{"formula": "hydroxylated α-Al2O3(0001) (15.3 bridging OH/nm²)", "case": "V atom (in C6H14O3V; bonded to 3 O, and to O of the surface) of the adsorbed product of the step O-H* + VO(OiPr)3 → O-VO(OiPr)2* + iPrOH, coverage = 0.73/nm2", "xc": "HSE06 ΔSCF on r2SCAN+rVV10 geometries", "remark": "not checked against measurements; the product may have lower forms; less sure, as electrons probably drifted into a level that the hole pulls down; less sure for a transition metal in a compound", "core-level V 2p3/2 binding-energy shift (relative to V bonded to 4 O in gaseous VO(OiPr)3) [eV]": -1.03}
{"formula": "OH-terminated α-cristobalite SiO2(101) bearing 4.9 single Si–OH groups per square nanometer", "case": "V atom (in C6H16O4V; bonded to 4 O, and to O of the surface) of the adsorbed product of the step O-VO(OiPr)2* + H2O → O-V(OH)2(OiPr)2* (earlier: VO(OiPr)3 binds at O-H and loses OiPr as iPrOH), coverage = 0.61/nm2", "xc": "PBEsol ΔSCF on r2SCAN+rVV10 geometries", "remark": "not checked against measurements; the product may have lower forms; less sure, as electrons probably drifted into a level that the hole pulls down; less sure for a transition metal in a compound", "core-level V 2p3/2 binding-energy shift (relative to V bonded to 4 O in gaseous VO(OiPr)3) [eV]": 1.10}